Simulation summary

Crystal  Space group  System  Theory  Result
Cs16HgZn4P8  R-3m, no. 166  temperature: 300  Boltzmann equation in r2SCAN  mean width of the phonons, as a share of their frequency, at 300 K by the Boltzmann equation in r2SCAN 8.53 %
GeSiB23As23  P3m1, no. 156  temperature: 300  Boltzmann equation in r2SCAN+rVV10  mean width of the phonons, as a share of their frequency, at 300 K by the Boltzmann equation in r2SCAN 0.04 %
chalcopyrite CdSnAs2  I-42d  temperature: 300  Boltzmann equation in r2SCAN  mean width of the phonons, as a share of their frequency, at 300 K by the Boltzmann equation in r2SCAN 1.33 %; share of the lattice thermal conductivity that is tunnelling between modes at 300 K by the Boltzmann equation in r2SCAN 1.42 %
Zr3NiAl2N  Fd-3m, no. 227  temperature: 300  Boltzmann equation in r2SCAN  mean width of the phonons, as a share of their frequency, at 300 K by the Boltzmann equation in r2SCAN 0.46 %; share of the lattice thermal conductivity that is tunnelling between modes at 300 K by the Boltzmann equation in r2SCAN 2.33 %
Mg2VO3  P-3m1, no. 164  temperature: 300  Boltzmann equation in r2SCAN  mean width of the phonons, as a share of their frequency, at 300 K by the Boltzmann equation in r2SCAN 0.64 %; share of the lattice thermal conductivity that is tunnelling between modes at 300 K by the Boltzmann equation in r2SCAN 0.95 %
alpha-trizinc diphosphide  P42/nmc, no. 137  temperature: 300  Boltzmann equation in r2SCAN  mean width of the phonons, as a share of their frequency, at 300 K by the Boltzmann equation in r2SCAN 9.95 %
Cs4RbSiBiAs2  P21/m, no. 11  temperature: 300  Boltzmann equation in r2SCAN  mean width of the phonons, as a share of their frequency, at 300 K by the Boltzmann equation in r2SCAN 8.33 %
Tl2GeTe4  Pnma, no. 62  temperature: 300  Boltzmann equation in r2SCAN+rVV10  mean width of the phonons, as a share of their frequency, at 300 K by the Boltzmann equation in r2SCAN 11.73 %
Cs7RbSn4Br6Cl18  Cmm2, no. 35  temperature: 300  Boltzmann equation in r2SCAN  mean width of the phonons, as a share of their frequency, at 300 K by the Boltzmann equation in r2SCAN 8.60 %
Pb4MgSe5  C2/m, no. 12  temperature: 300  Boltzmann equation in r2SCAN+rVV10  mean width of the phonons, as a share of their frequency, at 300 K by the Boltzmann equation in r2SCAN 8.38 %
lead hafnium oxide  R3c, no. 161  temperature: 300  Boltzmann equation in r2SCAN  mean width of the phonons, as a share of their frequency, at 300 K by the Boltzmann equation in r2SCAN 8.57 %
Mg6AsP3  Ia-3, no. 206  temperature: 300  Boltzmann equation in r2SCAN  mean width of the phonons, as a share of their frequency, at 300 K by the Boltzmann equation in r2SCAN 1.18 %
LiNdO2  P21/c  temperature: 300  Boltzmann equation in r2SCAN+rVV10  mean width of the phonons, as a share of their frequency, at 300 K by the Boltzmann equation in r2SCAN 9.10 %
Sc3S4  I4/mmm  temperature: 300  Boltzmann equation in r2SCAN+rVV10  mean width of the phonons, as a share of their frequency, at 300 K by the Boltzmann equation in r2SCAN 0.70 %; share of the lattice thermal conductivity that is tunnelling between modes at 300 K by the Boltzmann equation in r2SCAN 1.00 %
LaMnAsO6  P312  temperature: 300  Boltzmann equation in r2SCAN  mean width of the phonons, as a share of their frequency, at 300 K by the Boltzmann equation in r2SCAN 1.02 %; share of the lattice thermal conductivity that is tunnelling between modes at 300 K by the Boltzmann equation in r2SCAN 2.44 %
YBe2VN4  I-42m, no. 121  temperature: 300  Boltzmann equation in r2SCAN  mean width of the phonons, as a share of their frequency, at 300 K by the Boltzmann equation in r2SCAN 9.71 %